Crystal; Space group; Case; Theory; Fermi-level DOS per atom [states/(eV atom)]
triniobium aluminide (Nb3Al); Pm-3n; freestanding 1.09 nm thick membrane with (111) surface orientation, made, 15 atomic planes, top and bottom surfaces terminated by aluminum; PBEsol + non-self-consistent spin-orbit coupling on rescaled r²SCAN geometries; 0.902
Ni2Al3; P-3m1; freestanding 0.2 nm thick membrane with (11-20) surface orientation, made, 1 monolayer; DFT-r2SCAN; 0.814
Cu2Al3; P-3m1; freestanding 0.78 nm thick membrane with (10-10) surface orientation, made, 7 atomic planes, top and bottom surfaces terminated by aluminum; DFT-r2SCAN; 0.381
molybdenum (Mo); Im-3m; In randomly substituted for Mo, c = 12.0/100 per lattice site; LDA on PBEsol geometries; 0.61